Compound	Space group	Case	Method	Result
AcRhSbO6	P-31c, no. 163	-	r2SCAN	magnitude of CQ(Sb) 99.8 MHz; maximum antimony nuclear quadrupole resonance (NQR) frequency 29.8 MHz; main component Vzz of the EFG tensor at O -9.45 ×10²¹ V/m²; ηQ(O) 0.65; magnitude of CQ(O) 5.85 MHz; maximum oxygen nuclear quadrupole resonance (NQR) frequency 1.64 MHz
K4B10O15(OH)4	C2/c, no. 15	V_H, 8f site at (0.17, 0.09, 0.85), most favorable growth conditions for the defect	r2SCAN with HSE06 band edges	formation energy E_f of the defect with charge +1 for a Fermi level at the top of the valence band 0.95 eV; formation energy E_f of the defect with charge 0 for a Fermi level at the top of the valence band 2.03 eV; formation energy E_f of the defect with charge -1 for a Fermi level at the top of the valence band 4.05 eV